Calculated properties

Within DFT-r2SCAN, TaMnFeGa (F4̄3m) is found to have a magnetisation of 1.02 T and a spin polarisation at Fermi level of 27 %.
Within r2SCAN+rVV10, PdBi₃ (Im3̄) is found to have an absorption of a small sphere in water (400 to 700 nm) of 16 μm²/μm³ and an absorption of a small sphere in water (700 to 1350 nm) of 3.9 μm²/μm³.
C₂₆H₃₀N₂NiO₄P₂S₄ (P1̄) was studied in r2SCAN+rVV10, where its magnetisation equals 0.033 T.
LaAuAs (Cm) was studied in DFT-r2SCAN, where its states at Fermi level with spin-orbit coupling equals 0.46 per eV per atom.
ZnVO(SeO₃)₂ (P2₁/c) was studied in r2SCAN+U, where its formation energy equals -1.50 eV/atom.
The 155Gd Mössbauer spectrum of Gd2HfS5 (Pnma) was studied in DFT-r2SCAN, where its isomer shift against a source in SmPd3 (Gd) equals 0.61 mm/s, its quadrupole coupling (Gd) equals 3.41 mm/s, its field gradient Vzz (Gd) equals 7.74 ×10²¹ V/m² and its field gradient's asymmetry (Gd) equals 0.57.
Within DFT-r2SCAN, Sc4AuIn3 (P4/mmm) is found to have an absorption of a small sphere in water (400 to 700 nm) of 17 μm²/μm³ and an absorption of a small sphere in water (700 to 1350 nm) of 7.0 μm²/μm³.
Within DFT-r2SCAN, Nb₆RuPd (Pm3̄) is found to have a field gradient Vzz (Nb) of 10.6 ×10²¹ V/m², a field gradient's asymmetry (Nb) of 0.43, a quadrupole coupling size (Nb) of 82.4 MHz, a highest NQR line (Nb) of 13.5 MHz, a field gradient Vzz (Ru) of 0.00 ×10²¹ V/m² and a field gradient Vzz (Pd) of 0.00 ×10²¹ V/m².
Within DFT-r2SCAN, CsTlCuF₆ (Imma) is found to have a formation energy of -2.21 eV/atom.
Ba₂Pd₃Sn (R3̄m) was studied in DFT-r2SCAN, where its interband ε2 (0.5 eV) equals 31, its interband ε2 (0.75 eV) equals 35, its interband ε2 (1 eV) equals 27, its interband ε2 (1.25 eV) equals 25, its interband ε2 (1.5 eV) equals 16 and its interband ε2 (2 eV) equals 10.
Within DFT-r2SCAN, AgTi₄(PO₄)₆ (P1̄) is found to have a mean Bader charge (Ag) of 1.11 e, a mean Bader charge (Ti) of 2.47 e, a mean Bader charge (P) of 3.91 e and a mean Bader charge (O) of -1.44 e.
La₇Co₂Sn₃ (Cmmm) was studied in DFT-r2SCAN, where its states at Fermi level with spin-orbit coupling equals 0.45 per eV per atom.
Within r2SCAN + spin-orbit coupling, Sr₂PtTiO₆ (P2₁/c) is found to have a r2SCAN gap with the coupling of 1.33 eV.
Within r2SCAN+rVV10, C₆H₄CsNO₃ (P2₁/c) is found to have a hole mass (along b) of 7.2 m_e, a hole mass (at 9° from the normal to the ab plane) of 29 m_e and a hole mass (at 9° from a) of 47 m_e.
YZn₁₀Ga₂ (Fmmm) was studied in DFT-r2SCAN, where its elastic constant (C11) equals 111 GPa, its elastic constant (C12) equals 65.6 GPa, its elastic constant (C13) equals 57.8 GPa, its elastic constant (C22) equals 156 GPa, its elastic constant (C23) equals 63.3 GPa and its elastic constant (C33) equals 153 GPa.
Within DFT-r2SCAN, Ni₅CuZn₄ (P4/mmm) is found to have a states at the Fermi level of 0.44 per eV per atom.
CaLaRhGe₂ (C2/m) was studied in DFT-r2SCAN, where its reflectance (450 nm) equals 45 %, its reflectance (550 nm) equals 44 %, its reflectance (633 nm) equals 45 % and its reflectance (650 nm) equals 45 %.
Within DFT-r2SCAN, LaMg11Pt (C2/m) (remark: metallic, and in good metals electrons carry most of the heat) is found to have a bulk over shear modulus of 1.71, a longitudinal sound speed of 4.98 km/s, a transverse sound speed of 2.85 km/s, a mean sound speed of 3.17 km/s, a Debye temperature of 334 K and a minimum lattice thermal conductivity of 0.75 W/(m K).
Ba₂Sr₂P₂O (I4/mmm) was studied in r2SCAN+rVV10, where its elastic constant (C11) equals 112 GPa, its elastic constant (C12) equals 24.8 GPa, its elastic constant (C13) equals 24.3 GPa, its elastic constant (C33) equals 97.3 GPa, its elastic constant (C44) equals 23.3 GPa and its elastic constant (C66) equals 37.5 GPa.
TlCdAsBr₆ (P312) was studied in r2SCAN+rVV10, where its volume equals 33.1 Å³/atom.
Within DFT-r2SCAN, Mg₅ZrAu₆ (Immm) is found to have a states at the Fermi level of 0.38 per eV per atom.
HfVPd₆ (P6₃/mmc) was studied in DFT-r2SCAN, where its net magnetic moment equals 0.00 μB/atom.
Y2Pd3Au2 (C2/m) was studied in DFT-r2SCAN, where its electrons per atom (filled shells, Y 4d) equals 2.1, its band centre from the Fermi level (filled shells, Y 4d) equals -2.77 eV, its electrons per atom (filled shells, Pd 4d) equals 9.4, its band centre from the Fermi level (filled shells, Pd 4d) equals -2.73 eV, its electrons per atom (filled shells, Au 5d) equals 9.6 and its band centre from the Fermi level (filled shells, Au 5d) equals -4.62 eV.
Within DFT-r2SCAN, MgPt₃Zn₂ (P4/mmm) is found to have a field gradient Vzz (Mg) of -0.77 ×10²¹ V/m², a field gradient's asymmetry (Mg) of 0.00, a quadrupole coupling size (Mg) of 3.71 MHz, a highest NQR line (Mg) of 1.11 MHz, a field gradient Vzz (Zn) of -1.99 ×10²¹ V/m² and a field gradient's asymmetry (Zn) of 0.00.
EuAu2Al2 (P4/nmm) was studied in DFT-r2SCAN, where its states at the Fermi level per eV per atom of its element (Eu 5d) equals 0.65, its states at the Fermi level per eV per atom of its element (Eu 4f) equals 1.10, its states at the Fermi level per eV per atom of its element (Au 5d) equals 0.091 and its states at the Fermi level per eV per atom of its element (Al 3p) equals 0.48.
Within DFT-r2SCAN, CuPO₃ (Pbcm) is found to have a r2SCAN gap without the coupling of 2.03 eV.
La₃RhSe₂ (I4/mmm) was studied in r2SCAN+rVV10 (remark: metallic, and in good metals electrons carry most of the heat), where its bulk over shear modulus equals 2.15, its longitudinal sound speed equals 4.06 km/s, its transverse sound speed equals 2.18 km/s, its mean sound speed equals 2.43 km/s, its Debye temperature equals 239 K and its minimum lattice thermal conductivity equals 0.51 W/(m K).
Within DFT-r2SCAN, K₂PbP₂O₇ (P1̄) is found to have a theoretical least direct gap of 4.89 eV and a theoretical band gap with spin-orbit coupling of 4.42 eV.
MgNbFeIr (F4̄3m) was studied in DFT-r2SCAN, where its log moment slope with log volume equals 1.70 and its hydrostatic bulk modulus equals 159 GPa.
Within DFT-r2SCAN, Sr₆MgRu₂O₁₂ (C2/m) is found to have a field gradient Vzz (Mg) of -0.93 ×10²¹ V/m², a field gradient's asymmetry (Mg) of 0.09, a quadrupole coupling size (Mg) of 4.46 MHz, a highest NQR line (Mg) of 1.33 MHz, a field gradient Vzz (Ru) of 1.49 ×10²¹ V/m² and a field gradient's asymmetry (Ru) of 0.44.
Within DFT-r2SCAN, La3Rh2Pt2Ge4 (Immm) is found to have an interband ε2 (0.5 eV) of 48, an interband ε2 (0.75 eV) of 32, an interband ε2 (1 eV) of 36, an interband ε2 (1.25 eV) of 23, an interband ε2 (1.5 eV) of 17 and an interband ε2 (2 eV) of 12.
Within DFT-r2SCAN, Fe2Pt2Cu (C2/m) is found to have a mean Bader charge (Fe) of 0.72 e, a mean Bader charge (Pt) of -0.82 e and a mean Bader charge (Cu) of 0.19 e.